formula; system; theory; remark; result
reaction Al(acac)(CH3)* → Al(acac)* + CH3* on Al-terminated NiAl(100); acac: acetylacetonate; harmonic transition-state theory on RPBE//rev-vdW-DF2; -; "log10 of the forward rate constant in s⁻¹ (200 °C) 0.6; log10 of the forward rate constant in s⁻¹ (300 °C) 2.8; log10 of the forward rate constant in s⁻¹ (400 °C) 4.3; log10 of the backward rate constant in s⁻¹ (300 °C, per site at unit coverages) 6.9"
the reaction SiH3N(CH3)2* → N(CH3)2* + SiH3* on Si-terminated tetragonal MoSi2(112) precovered with 16.9 Si per nm²; 1.24 nm² cell; harmonic transition-state theory on RPBE//rev-vdW-DF2; "the surface itself rearranges; the layer has a lower arrangement that the search missed; the layer rearranges into a lower form than its reference; may be too fast, as any rise to the separated fragments isn't counted"; "log10 of the forward rate constant in s⁻¹ (200 °C) 6.7; log10 of the forward rate constant in s⁻¹ (300 °C) 7.6; log10 of the forward rate constant in s⁻¹ (400 °C) 8.3"
reaction Rh(cod)(Cp)* + O* → Rh(cod)* + cyclo[CH(O)CHCHCHCH]* on Rh(211); cod: 1,5-cyclooctadiene; harmonic transition-state theory on optB88-vdW//rev-vdW-DF2; "the same calculation in rev-vdW-DF2 missed its lab check on barriers; an adsorbate's ring lies on the surface, and has nearly left its metal; only an estimate, as no saddle converged"; "log10 of the forward rate constant in s⁻¹ (200 °C, per site at unit coverages) -0.7; log10 of the forward rate constant in s⁻¹ (300 °C, per site at unit coverages) 1.5; log10 of the forward rate constant in s⁻¹ (400 °C, per site at unit coverages) 3.2"
the reaction CHCHCHCH* → CHCHCCH* + H* on Hf/N-terminated HfN(100); -; harmonic transition-state theory on rev-vdW-DF2; this method missed its lab check on barriers; "log10 of the forward rate constant in s⁻¹ (200 °C) 0.7; log10 of the forward rate constant in s⁻¹ (300 °C) 2.9; log10 of the forward rate constant in s⁻¹ (400 °C) 4.5; log10 of the backward rate constant in s⁻¹ (300 °C, per site at unit coverages) 5.7"
reaction HfCpCl3* + H* → HfCl3* + CpH* on Si-terminated HfSi(210) (axes b < c < a); -; harmonic transition-state theory on RPBE//rev-vdW-DF2; only an estimate, as no saddle converged; "log10 of the forward rate constant in s⁻¹ (200 °C, per site at unit coverages) -13.2; log10 of the forward rate constant in s⁻¹ (300 °C, per site at unit coverages) -8.7; log10 of the forward rate constant in s⁻¹ (400 °C, per site at unit coverages) -5.5; log10 of the backward rate constant in s⁻¹ (300 °C, per site at unit coverages) -4.6"
elementary step CH3C(CH)OH* → CH3C(CH)O* + H* on the Al/Cu-terminated η2-CuAl(001) surface, with cell axes ordered b < c < a; -; harmonic transition-state theory on r2SCAN+rVV10//rev-vdW-DF2; the same calculation in rev-vdW-DF2 missed its lab check on barriers; "log10 of the forward rate constant in s⁻¹ (200 °C) 8.8; log10 of the forward rate constant in s⁻¹ (300 °C) 9.6; log10 of the forward rate constant in s⁻¹ (400 °C) 10.1; log10 of the backward rate constant in s⁻¹ (300 °C, per site at unit coverages) 0.7"
Si2Cl6* scission to SiCl2SiCl3* + Cl* over Ni-terminated δ-phase Ni2Si (100) (lattice axes b < a < c) carrying 1.9 preadsorbed PF3 per nm²; 1.05 nm² of surface per periodic cell; harmonic transition-state theory on optB88-vdW//rev-vdW-DF2; "the same calculation in rev-vdW-DF2 missed its lab check on clean surfaces' barriers; may be too fast, as any rise to the separated fragments isn't counted"; "log10 of the forward rate constant in s⁻¹ (200 °C) 7.9; log10 of the forward rate constant in s⁻¹ (300 °C) 8.7; log10 of the forward rate constant in s⁻¹ (400 °C) 9.2"
reaction CH3OH* → CH3* + OH* on Ru(0001) precovered with 1.3 cod per nm²; 1.59 nm² cell, cod: 1,5-cyclooctadiene; harmonic transition-state theory on optB88-vdW//rev-vdW-DF2; the same calculation in rev-vdW-DF2 missed its lab check on clean surfaces' barriers; "log10 of the forward rate constant in s⁻¹ (200 °C) -2.0; log10 of the forward rate constant in s⁻¹ (300 °C) 0.7; log10 of the forward rate constant in s⁻¹ (400 °C) 2.7; log10 of the backward rate constant in s⁻¹ (300 °C, per site at unit coverages) -4.5; log10 of the reaction probability per collision from the gas (300 °C, if the layer doesn't block it) -9.9"
CH2CHC* → CHCHC* + H* on the Si-terminated Mo5Si3(110) surface; -; harmonic transition-state theory on r2SCAN+rVV10//rev-vdW-DF2; the same calculation in rev-vdW-DF2 missed its lab check on barriers; "log10 of the forward rate constant in s⁻¹ (200 °C) -0.5; log10 of the forward rate constant in s⁻¹ (300 °C) 1.9; log10 of the forward rate constant in s⁻¹ (400 °C) 3.6; log10 of the backward rate constant in s⁻¹ (300 °C, per site at unit coverages) 2.3"
surface reaction CCO(ads) → CO(ads) + C(ads) on oxygen-covered Mo(321) (18.9 O atoms/nm²); 1.11 nm² of surface per periodic cell; harmonic transition-state theory on RPBE//rev-vdW-DF2; "the surface itself rearranges; the layer rearranges into a lower form than its reference; an adsorbed state may be short-lived; the layer has a lower arrangement that the search missed; counts from the reactant's rearranged layer; may include a further rebuilding of the surface"; "log10 of the forward rate constant in s⁻¹ (200 °C) -6.2; log10 of the forward rate constant in s⁻¹ (300 °C) -2.7; log10 of the forward rate constant in s⁻¹ (400 °C) -0.3"
loss of one H from SiH2OC(CF3)(CHC(CF3)(O))* to form SiHOC(CF3)(CHC(CF3)(O))* and H* on iridium (100); -; harmonic transition-state theory on r2SCAN+rVV10//rev-vdW-DF2; "the same calculation in rev-vdW-DF2 missed its lab check on barriers; no saddle was found on the path"; "log10 of the forward rate constant in s⁻¹ (200 °C) 11.8; log10 of the forward rate constant in s⁻¹ (300 °C) 12.2; log10 of the forward rate constant in s⁻¹ (400 °C) 12.4; log10 of the backward rate constant in s⁻¹ (300 °C, per site at unit coverages) -0.1"
surface reaction AlI3_ad → AlI2_ad + I_ad on Al-terminated Al3Ti(110) in the presence of 10.0 coadsorbed Cl per nm²; 1.4 nm² of surface per periodic cell; harmonic transition-state theory on optB88-vdW//rev-vdW-DF2; "the same calculation in rev-vdW-DF2 missed its lab check on clean surfaces' barriers; the surface itself rearranges; the layer has a lower arrangement that the search missed; may include a further rebuilding of the surface; may be too fast, as any rise to the separated fragments isn't counted"; "log10 of the forward rate constant in s⁻¹ (200 °C) -1.7; log10 of the forward rate constant in s⁻¹ (300 °C) 0.8; log10 of the forward rate constant in s⁻¹ (400 °C) 2.5"
the reaction acac* → CH3CCHC(CH3)O* + O* on Al-terminated Ni2Al3(10-11); acac: acetylacetonate; harmonic transition-state theory on r2SCAN+rVV10//rev-vdW-DF2; the same calculation in rev-vdW-DF2 missed its lab check on barriers; "log10 of the forward rate constant in s⁻¹ (200 °C) 9.7; log10 of the forward rate constant in s⁻¹ (300 °C) 10.1; log10 of the forward rate constant in s⁻¹ (400 °C) 10.5; log10 of the backward rate constant in s⁻¹ (300 °C, per site at unit coverages) -1.8"
the reaction CoH(PF3)4* → CoH(PF3)3* + PF3* on Co/Si-terminated CoSi(100) precovered with 2.6 PF3 per nm²; 1.56 nm² cell; harmonic transition-state theory on RPBE//rev-vdW-DF2; "an earlier saddle may be higher; may be too fast, as any rise to the separated fragments isn't counted; the reactant is unbound in this method, so this means little"; "log10 of the forward rate constant in s⁻¹ (200 °C) 5.1; log10 of the forward rate constant in s⁻¹ (300 °C) 6.4; log10 of the forward rate constant in s⁻¹ (400 °C) 7.3"
the reaction Pt(CH3)2(Cp)* → Pt(CH3)(Cp)* + CH3* on Si-terminated PtSi(011) (axes b < a < c); -; harmonic transition-state theory on rev-vdW-DF2; this method missed its lab check on barriers; "log10 of the forward rate constant in s⁻¹ (200 °C) 7.6; log10 of the forward rate constant in s⁻¹ (300 °C) 8.5; log10 of the forward rate constant in s⁻¹ (400 °C) 9.1"
reaction Cu(P(CH3)3)(Cp)* → Cu(Cp)* + P(CH3)3* on Al/Cu-terminated θ-CuAl2(101); -; harmonic transition-state theory on rev-vdW-DF2; "this method missed its lab check on barriers; a bond is so stretched that an adsorbate may be little more than its pieces"; "log10 of the forward rate constant in s⁻¹ (200 °C) 7.0; log10 of the forward rate constant in s⁻¹ (300 °C) 8.0; log10 of the forward rate constant in s⁻¹ (400 °C) 8.7"
reaction Ti(CH3)2Cp2* → Ti(CH2)(CH3)Cp2* + H* on Si/Ti-terminated Ti5Si3(0001); -; harmonic transition-state theory on RPBE//rev-vdW-DF2; "the program warned about an electronic state; only an estimate, as no saddle converged"; "log10 of the forward rate constant in s⁻¹ (200 °C) 2.0; log10 of the forward rate constant in s⁻¹ (300 °C) 3.9; log10 of the forward rate constant in s⁻¹ (400 °C) 5.3; log10 of the reaction probability per collision from the gas (300 °C) -13.0"
dissociation of adsorbed Al(CH3)Cl2 into adsorbed Al(CH3)Cl and Cl on the Al/Ru-terminated RuAl(110) surface; -; harmonic transition-state theory on RPBE//rev-vdW-DF2; -; "log10 of the forward rate constant in s⁻¹ (200 °C) 10.2; log10 of the forward rate constant in s⁻¹ (300 °C) 10.6; log10 of the forward rate constant in s⁻¹ (400 °C) 10.9; log10 of the backward rate constant in s⁻¹ (300 °C, per site at unit coverages) 10.3; log10 of the reaction probability per collision from the gas (300 °C) 0.0"
reaction MoCl4* + H* -> MoCl3* + HCl* on silicon-terminated Mo3Si(110) precovered with 14.8 H/nm²; 1.35 nm² of surface per periodic cell; harmonic transition-state theory on rev-vdW-DF2; "this method missed its lab check on clean surfaces' barriers; an adsorbed state may be short-lived; the layer rearranges into a higher form than its reference, and a lower one may exist; the barrier may be too low, as DFT didn't follow the whole path; only an estimate, as no saddle converged; may be too fast, as any rise to the separated fragments isn't counted"; "log10 of the forward rate constant in s⁻¹ (200 °C, per site at unit coverages) -13.9; log10 of the forward rate constant in s⁻¹ (300 °C, per site at unit coverages) -9.1; log10 of the forward rate constant in s⁻¹ (400 °C, per site at unit coverages) -5.7"
the reaction Al(CH3)2Cl* → Al(CH3)2* + Cl* on Al/Ir-terminated IrAl(110) precovered with 2.9 PF3 per nm²; 1.02 nm² cell; harmonic transition-state theory on optB88-vdW//rev-vdW-DF2; "the same calculation in rev-vdW-DF2 missed its lab check on clean surfaces' barriers; a bond is so stretched that an adsorbate may be little more than its pieces; it may split as it lands; no saddle was found on the path; may be too fast, as any rise to the separated fragments isn't counted"; "log10 of the forward rate constant in s⁻¹ (200 °C) 9.6; log10 of the forward rate constant in s⁻¹ (300 °C) 10.3; log10 of the forward rate constant in s⁻¹ (400 °C) 10.9"
elementary step CCHCH2CHCCHCH2CO* + O* → CCHCH2CHCCHCHCO* + OH* on Pt(111); -; harmonic transition-state theory on rev-vdW-DF2; this method missed its lab check on barriers; "log10 of the forward rate constant in s⁻¹ (200 °C, per site at unit coverages) 1.5; log10 of the forward rate constant in s⁻¹ (300 °C, per site at unit coverages) 3.6; log10 of the forward rate constant in s⁻¹ (400 °C, per site at unit coverages) 5.0; log10 of the backward rate constant in s⁻¹ (300 °C, per site at unit coverages) 1.9"
Al(CH3)F2(ads) → AlF2(ads) + CH3(ads) on Al-terminated ZrAl3-type ZrAl3(110); -; harmonic transition-state theory on r2SCAN+rVV10//rev-vdW-DF2; the same calculation in rev-vdW-DF2 missed its lab check on barriers; "log10 of the forward rate constant in s⁻¹ (200 °C) 7.5; log10 of the forward rate constant in s⁻¹ (300 °C) 8.7; log10 of the forward rate constant in s⁻¹ (400 °C) 9.6; log10 of the backward rate constant in s⁻¹ (300 °C, per site at unit coverages) 13.1; log10 of the reaction probability per collision from the gas (300 °C) 0.0"
the reaction Si2H6* + Br* → SiH3SiH2* + HBr* on Si-terminated tetragonal WSi2(112) precovered with 6.4 Br per nm²; 1.24 nm² cell; harmonic transition-state theory on RPBE//rev-vdW-DF2; "the surface itself rearranges; the layer rearranges into a higher form than its reference, and a lower one may exist; the layer has a lower arrangement that the search missed"; "log10 of the forward rate constant in s⁻¹ (200 °C, per site at unit coverages) -14.3; log10 of the forward rate constant in s⁻¹ (300 °C, per site at unit coverages) -9.7; log10 of the forward rate constant in s⁻¹ (400 °C, per site at unit coverages) -6.4"
reaction TiCpCl3* → TiCpCl2* + Cl* on Si-terminated C54-TiSi2(111) precovered with 5.1 I per nm²; 1.36 nm² of surface per periodic cell; harmonic transition-state theory on rev-vdW-DF2; "this method missed its lab check on clean surfaces' barriers; may be too fast, as any rise to the separated fragments isn't counted"; "log10 of the forward rate constant in s⁻¹ (200 °C) 5.7; log10 of the forward rate constant in s⁻¹ (300 °C) 6.8; log10 of the forward rate constant in s⁻¹ (400 °C) 7.5"